Simulation summary

wurtzite GaN (space group P63mc), Al on Ga's site next to Fe on Ga's site, charge 0, spin 5/2, about C1 symmetry, nucleus: Ga with 4 N at 1.95 Å, 3.2 Å from the atom with the most spin | HSE06 | C_Q(⁶⁹Ga) -1.90 MHz | quadrupolar asymmetry parameter η_Q 0.86 | ∫(ρ↑ − ρ↓) dV over the atom's Voronoi cell 0.009 electrons | s-orbital spin population in the atom's PAW sphere 0.002 electrons | integrated p spin density inside the atomic PAW sphere 0.004 electrons | N_d↑ − N_d↓ in the atom's PAW sphere 0.004 electrons
beta-gallium oxide (space group C2/m), zinc substituting for gallium next to zirconium substituting for gallium, charge +1, spin 1/2, on the Ga site with 4 O at a mean 1.84 Å and the Ga site with 6 O at a mean 2.00 Å, about C1 symmetry, nucleus: Ga with 4 O at 1.81 to 1.90 Å, 1.9 Å from the atom with the most spin | r2SCAN on HSE06 geometries | C_Q(⁶⁹Ga) 26.6 MHz | ∫(ρ↑ − ρ↓) dV over the atom's Voronoi cell -0.005 electrons